Task: estimate the r2SCAN+rVV10 result for a CuTiGeSi(100) slab (space group P4/nmm) (film thickness 3.6 Å).
Answer: work function 4.10 eV